PBEsol predicts that Ir substituting for Co in TaRuCoAl (F-43m) (1 in 8) has a substitution energy of -0.61 eV. MACE-MPA-0 (machine-learned potential) gives Pt substituting for Pd in PdBiSe (P213) (1 in 8) a substitution energy of 0.00 eV. PBEsol gives a substitutional Sn impurity at the Ge site (Sn(Ge)) in Zr4Co7Ge6 (Im-3m, no. 229) (site fraction 1/12) a substitution energy of 1.06 eV. r²SCAN gives Cd substituting for Al (site 3 of 3) in In2Ga2Al3As7 (Cm) (1 in 9) a substitution energy of 1.47 eV. r2SCAN+D3(BJ)-ATM gives a substitutional Zr impurity at the Hf site (Zr(Hf)) in HfPd6Al (P4/mmm, no. 123) (site fraction 1/4) a substitution energy of 0.12 eV. PET-OMat-S (machine-learned potential) gives a substitutional Sb impurity at the Cu site (Sb(Cu)) in NaTl3Cu4Te2O12 (C2/m, no. 12) (site fraction 1/8) (remark: not the ground state) a substitution energy of -0.84 eV. MACE-MPA-0+D3(BJ) (machine-learned potential) gives Se substituting for As in TeAsI (C2/m) (1 in 12) a substitution energy of 0.47 eV. HSE06 gives a substitutional Si impurity at the C site (Si(C)) in La3Rh2C2N3 (I4/mmm, no. 139) (site fraction 1/10) (remark: doubtful: it includes the strain energy of another functional's geometry) a substitution energy of -2.29 eV. r²SCAN gives a substitutional Sb impurity at the Te site (Sb(Te)) in ordered Cd0.75Hg0.25Te (I-42m, no. 121) (site fraction 1/16) a substitution energy of 1.52 eV. PBEsol gives Br substituting for S (3-fold site) in Mo3S4 (R-3) (1 in 16) a substitution energy of -0.16 eV. PET-OMAD-S (machine-learned potential) predicts that a substitutional Ba impurity at the Sr site (Ba(Sr)) in SrCoGa5 (P4/mmm, no. 123) (site fraction 1/4) has a substitution energy of 0.78 eV. PBEsol gives a substitutional Zn impurity at the Ga site (Zn(Ga)) in KGaSb4 (Pnma, no. 62) (site fraction 1/8) a substitution energy of 0.65 eV. OFR2 gives a substitutional Li impurity at the Ti site (Li(Ti)) in L12 TiPd3 (Pm-3m, no. 221) (site fraction 1/8) a substitution energy of 0.80 eV. PBEsol predicts that a substitutional As impurity at the S site (As(S)) (next to 1 Hf) in Ba2HfOS3 (Immm, no. 71) (site fraction 1/15) has a substitution energy of 3.05 eV. SOGGA predicts that a substitutional Au impurity at the Zn site (Au(Zn)) in MgAgZn2 (I4/mmm, no. 139) (site fraction 1/16) (remark: doubtful: it includes the strain energy of another functional's geometry) has a substitution energy of -0.86 eV. HSE06 gives a substitutional Cl impurity at the Br site (Cl(Br)) in vacancy-ordered double perovskite Cs2TeBr6 (Fm-3m, no. 225) (site fraction 1/24) (remark: doubtful: it includes the strain energy of another functional's geometry) a substitution energy of -0.19 eV. PET-OMat-S (machine-learned potential) predicts that a substitutional Ir impurity at the Fe site (Ir(Fe)) in CuAl2-type FeSn2 (site fraction 1/8) (remark: not the ground state) has a substitution energy of -0.57 eV. r2SCAN+D3(BJ)-ATM gives Pd substituting for Rh (next to 11 Nb and 3 Rh) in Nb13Rh3 (Amm2) (1 in 6) a substitution energy of 0.52 eV. r²SCAN predicts that a substitutional Al impurity at the Zn site (Al(Zn)) in TaNi6Zn (P-6m2, no. 187) (site fraction 1/6) has a substitution energy of -1.33 eV. rVV10 predicts that a substitutional P impurity at the S site (P(S)) (site 1 of 4) in Hf2ZrNbS8 (P-3m1, no. 164) (site fraction 1/24) has a substitution energy of 2.63 eV. PBEsol predicts that a substitutional As impurity at the Se site (As(Se)) (next to 2 Ge and 1 Sn) in a sheet of ordered Sn0.5Ge0.5Se (site fraction 1/16) has a substitution energy of 1.24 eV. r²SCAN gives a substitutional In impurity at the Sn site (In(Sn)) in ScPt9Sn2 (P4/mmm, no. 123) (site fraction 1/4) a substitution energy of -0.27 eV. PBEsol gives a substitutional As impurity at the Se site (As(Se)) in BaAg2GeSe4 (I222, no. 23) (site fraction 1/16) a substitution energy of 1.18 eV. PET-MAD-S 1.6 (machine-learned potential) gives Hf substituting for Nb (next to 1 C and 5 N) in Ti5Nb3C2N6 (Pm) (1 in 6) a substitution energy of -1.43 eV. PBEsol predicts that a substitutional S impurity at the N site (S(N)) (next to 6 Ta) in Ta2Nb4C3N3 (P-3m1, no. 164) (site fraction 1/12) has a substitution energy of 2.11 eV. r²SCAN gives Pb substituting for Ge in CaMnGe2O7 (C2) (1 in 6) a substitution energy of 3.51 eV. rev-vdW-DF2 gives a substitutional Ag impurity at the Zr site (Ag(Zr)) in rocksalt ZrN (Fm-3m, no. 225) (site fraction 1/27) (remark: doubtful: it includes the strain energy of another functional's geometry) a substitution energy of 5.26 eV. PBEsol gives a substitutional Se impurity at the S site (Se(S)) (site 2 of 2) in KHS (Pmc21, no. 26) (site fraction 1/8) a substitution energy of 0.36 eV. optB88-vdW predicts that S substituting for Te (site 4 of 4) in Sn4AsTe7 (P-3m1) (1 in 21) (remark: doubtful: it includes the strain energy of another functional's geometry) has a substitution energy of -0.10 eV. PBEsol predicts that a substitutional Sn impurity at the Be site (Sn(Be)) in zincblende BeS (F-43m, no. 216) (site fraction 1/27) has a substitution energy of 4.78 eV. SOGGA gives a substitutional Co impurity at the Ir site (Co(Ir)) in HfIrCu4 (F-43m, no. 216) (site fraction 1/4) a substitution energy of 1.28 eV. mBEEF predicts that a substitutional Pb impurity at the Sn site (Pb(Sn)) (next to 4 S and 2 Se) in ZrSnS3Se (C2/m, no. 12) (site fraction 1/4) (remark: doubtful: it includes the strain energy of another functional's geometry) has a substitution energy of 1.08 eV.